DFT results

According to r2SCAN+SOC, Ir2Rh7 in P-31m (remark: doubtful: it includes the strain energy of another functional's geometry) has an E$_{f}$ of -0.02 eV/atom.

At the PET-OMAD-S (machine-learned potential) level, Zr2SnPt3Se6Te6 in Cm (remark: doubtful: it includes the strain energy of another functional's geometry) shows an E$_{f}$ of -0.52 eV/atom.